[r2SCAN] Ga2Al2NAs3 (Cm): formation enthalpy = -0.51 eV atom⁻¹
[LDA] tetragonal AlBa₂O₄ (I4/mmm, tetragonal) (remark: doubtful: it includes the strain energy of another functional's geometry): formation enthalpy = -3.00 eV atom⁻¹
[PBEsol] trigonal Al₂Ni₃PtHf₂ (P3m1, trigonal): formation enthalpy = -0.79 eV atom⁻¹
[LDA] tetragonal Pb₂SSe (P4/mmm, tetragonal): formation enthalpy = -0.55 eV atom⁻¹
[PET-MAD-S 1.6 (machine-learned potential)] cubic W₂NbTa (Fm3̄m, cubic): formation enthalpy = -0.05 eV atom⁻¹
[PBEsol] tetragonal Ni₄CoFe₃ (P4/mmm, tetragonal): formation enthalpy = -0.04 eV atom⁻¹
[PBEsol] Cs2PdZnBr6 (I4/mmm): formation enthalpy = -1.21 eV atom⁻¹
[PET-MAD-S 1.6 (machine-learned potential)] tetragonal InScB₂N₄ (P4/mmm, tetragonal): formation enthalpy = 0.54 eV atom⁻¹
[LDA] tetragonal ZnCa (P4/mmm, tetragonal) (remark: doubtful: it includes the strain energy of another functional's geometry): formation enthalpy = -0.22 eV atom⁻¹
[HSE06] monoclinic CuNi₃Co₃ (Cm, monoclinic) (remark: doubtful: it includes the strain energy of another functional's geometry): formation enthalpy = -0.05 eV atom⁻¹
[rev-vdW-DF2] Y4Bi2Se9 (P-1): formation enthalpy = -1.37 eV atom⁻¹
[RPA@r2SCAN] cubic Mn₂V (Fd3̄m, cubic): formation enthalpy = -0.08 eV atom⁻¹
[GAM] trigonal MgMn₈Ta₃ (P3m1, trigonal) (remark: doubtful: it includes the strain energy of another functional's geometry): formation enthalpy = 0.22 eV atom⁻¹
[SevenNet-l3i5 (machine-learned potential)] cubic Ta₃Hf (Fm3̄m, cubic): formation enthalpy = 0.09 eV atom⁻¹
[MS-PBEl] Zn2CoSn (P63/mmc) (remark: doubtful: it includes the strain energy of another functional's geometry): formation enthalpy = 0.02 eV atom⁻¹
[r2SCAN] monoclinic Co₈AgNiPt₂ (P2/m, monoclinic) (remark: doubtful: it includes the strain energy of another functional's geometry): formation enthalpy = 0.04 eV atom⁻¹